Simulation summary

At the binary-encounter-Bethe (BEB) theory on G0W0 levels//ωB97X-D3(BJ) level, gaseous SiF3(OSiMe3) (name: trifluoro(trimethylsiloxy)silane) (remark: not checked against measurements) shows a total electron ionization cross section at 100 eV of 18.6 Å², a total electron ionization cross section at 200 eV of 15.6 Å², a total electron ionization cross section at 500 eV of 9.54 Å² and a total electron ionization cross section at 1000 eV of 5.89 Å².
At the binary-encounter-Bethe (BEB) theory on G0W0 levels//ωB97X-D3(BJ) level, gaseous GaCl3(PH3) (name: trichloro(phosphine)gallium) (remark: not checked against measurements) shows a total electron ionization cross section at 100 eV of 16.8 Å², a total electron ionization cross section at 200 eV of 13.2 Å², a total electron ionization cross section at 500 eV of 7.79 Å² and a total electron ionization cross section at 1000 eV of 4.78 Å².
At the binary-encounter-Bethe (BEB) theory on G0W0 levels//ωB97X-D3(BJ) level, gaseous AlCl3(NH3) (name: amminetrichloroaluminium) (remark: not checked against measurements) shows a total electron ionization cross section at 100 eV of 15.3 Å², a total electron ionization cross section at 200 eV of 11.8 Å², a total electron ionization cross section at 500 eV of 6.70 Å² and a total electron ionization cross section at 1000 eV of 4.01 Å².
According to binary-encounter-Bethe (BEB) theory on G0W0 levels//ωB97X-D3(BJ), gaseous TiCl4(AsH3) (name: (arsine)tetrachlorotitanium) (remark: not checked against measurements) has a total electron ionization cross section at 100 eV of 21.4 Å², a total electron ionization cross section at 200 eV of 16.4 Å², a total electron ionization cross section at 500 eV of 9.39 Å² and a total electron ionization cross section at 1000 eV of 5.62 Å².
At the binary-encounter-Bethe (BEB) theory on G0W0 levels//ωB97X-D3(BJ) level, gaseous ScCl3(NH3) (name: amminetrichloroscandium) (remark: not checked against measurements) shows a total electron ionization cross section at 100 eV of 16.4 Å², a total electron ionization cross section at 200 eV of 12.8 Å², a total electron ionization cross section at 500 eV of 7.38 Å² and a total electron ionization cross section at 1000 eV of 4.44 Å².
According to binary-encounter-Bethe (BEB) theory on G0W0 levels//ωB97X-D3(BJ), gaseous BCl2(OMe) (name: dichloro(methoxy)borane) (remark: not checked against measurements) has a total electron ionization cross section at 100 eV of 12.4 Å², a total electron ionization cross section at 200 eV of 9.84 Å², a total electron ionization cross section at 500 eV of 5.78 Å² and a total electron ionization cross section at 1000 eV of 3.50 Å².
At the binary-encounter-Bethe (BEB) theory on G0W0 levels//ωB97X-D3(BJ) level, gaseous RhOCl2 (name: dichlorooxorhodium) (remark: not checked against measurements) shows a total electron ionization cross section at 100 eV of 12.9 Å², a total electron ionization cross section at 200 eV of 10.5 Å², a total electron ionization cross section at 500 eV of 6.30 Å² and a total electron ionization cross section at 1000 eV of 3.85 Å².
At the binary-encounter-Bethe (BEB) theory on G0W0 levels//ωB97X-D3(BJ) level, gaseous Sc(OAc)3 (name: tris(acetato)scandium) (remark: not checked against measurements) shows a total electron ionization cross section at 100 eV of 26.2 Å², a total electron ionization cross section at 200 eV of 22.1 Å², a total electron ionization cross section at 500 eV of 13.6 Å² and a total electron ionization cross section at 1000 eV of 8.40 Å².
According to binary-encounter-Bethe (BEB) theory on G0W0 levels//ωB97X-D3(BJ), gaseous VOCl2 (name: dichlorooxovanadium) (remark: not checked against measurements) has a total electron ionization cross section at 100 eV of 11.1 Å², a total electron ionization cross section at 200 eV of 9.01 Å², a total electron ionization cross section at 500 eV of 5.42 Å² and a total electron ionization cross section at 1000 eV of 3.32 Å².
At the binary-encounter-Bethe (BEB) theory on G0W0 levels//ωB97X-D3(BJ) level, gaseous GaClI2 (name: chlorodiiodogallium) (remark: not checked against measurements) shows a total electron ionization cross section at 100 eV of 15.3 Å², a total electron ionization cross section at 200 eV of 11.6 Å², a total electron ionization cross section at 500 eV of 6.70 Å² and a total electron ionization cross section at 1000 eV of 4.08 Å².
At the binary-encounter-Bethe (BEB) theory on G0W0 levels//ωB97X-D3(BJ) level, gaseous ScFCl2 (name: dichlorofluoroscandium) (remark: not checked against measurements) shows a total electron ionization cross section at 100 eV of 10.9 Å², a total electron ionization cross section at 200 eV of 8.81 Å², a total electron ionization cross section at 500 eV of 5.25 Å² and a total electron ionization cross section at 1000 eV of 3.20 Å².
According to binary-encounter-Bethe (BEB) theory on G0W0 levels//ωB97X-D3(BJ), gaseous c-C4F6 (name: hexafluorocyclobutene) (remark: not checked against measurements) has a total electron ionization cross section at 100 eV of 12.8 Å², a total electron ionization cross section at 200 eV of 11.7 Å², a total electron ionization cross section at 500 eV of 7.76 Å² and a total electron ionization cross section at 1000 eV of 4.95 Å².